DFT results

Q: What does hybrid DFT (HSE06) give for the Pt(10-10) surface (space group P63/mmc, no. 194) (9.5 Å thick film)?
A: The average DOS within approximately ±0.4 eV of the Fermi level is 0.886 states/eV per atom.

Task: estimate the DFT (r2SCAN) result for Fe8Al7Pt (space group Cmmm, no. 65) (middle dopant–dopant configuration).
Answer: average DOS within approximately ±0.4 eV of the Fermi level 1.013 states/eV per atom, spin polarisation near the Fermi level -63.68 %, total spin magnetic moment of the cell 31.78 μB and maximum spin magnetic moment on a single atom 2.171 μB

Task: estimate the hybrid DFT (HSE06) result for a Se-on-C substitution (Se_C) in Ti2GaC MAX phase (1 in every 8 substituted).
Answer: average DOS within approximately ±0.4 eV of the Fermi level 0.303 states/eV per atom

Task: estimate the hybrid DFT (HSE06) result for Fe2Hf3Si4 (space group C2/m, no. 12).
Answer: average DOS within approximately ±0.4 eV of the Fermi level 0.309 states/eV per atom

Q: What does DFT (r2SCAN) give for a Ga-on-Sn substitution (Ga_Sn) (next to 4 Sn) in SiSn (space group I-4m2, no. 119) (1 in every 25 substituted)?
A: The average DOS within approximately ±0.4 eV of the Fermi level is 0.110 states/eV per atom.

Task: estimate the DFT (r2SCAN) result for a P-on-N substitution (P_N) (next to 1 Nb and 5 Ti) in Ti4Nb3C3N4 (space group I4mm, no. 107) (25% P doping) (remark: doubtful: the average over energy may be far from the value at the Fermi level itself, and can even change the other way).
Answer: average DOS within approximately ±0.4 eV of the Fermi level 0.400 states/eV per atom

Q: What does DFT (PBEsol) give for Sn substituting for Ti (next to 5 C and 1 N) in TiNbCN (space group C2/m) (1 in 12)?
A: The average DOS within approximately ±0.4 eV of the Fermi level is 0.358 states/eV per atom.

Task: estimate the BEEF-vdW result for MnFe8Co3Ni4 (space group P4mm, no. 99) (remark: doubtful).
Answer: average DOS within approximately ±0.4 eV of the Fermi level 1.074 states/eV per atom, spin polarisation near the Fermi level -24.35 % and maximum spin magnetic moment on a single atom 2.585 μB